| crystal | symmetry | system | functional | remark | result |
|---|---|---|---|---|---|
| monoclinic NaMnO4 | P2_1/c | neutral vacant O site (site 4 of 4), cell size N_atoms = 24 | DFT (r2SCAN) | - | net spin moment of the cell 2 μB; largest spin moment on one atom 0.772 μB |
| monoclinic CaTiGeO5 | C2/c | Ti-site vanadium, 1/4 substitution | DFT (PBEsol) | - | net spin moment of the cell 1 μB; largest spin moment on one atom 0.782 μB |
| orthorhombic BPSe4 | P222 | Se-site As (site 1 of 2), 1/32 substitution | r2SCAN+D3(BJ) | doubtful: two programs disagree under rVV10 | net spin moment of the cell 1 μB |
| B20 CoSi | - | Si-site Cu, 1/16 substitution | DFT (PBEsol) | doubtful: the moment doesn't fit the electron count, so bands are partly filled on this k-mesh | net spin moment of the cell 2.454 μB; largest spin moment on one atom 0.216 μB |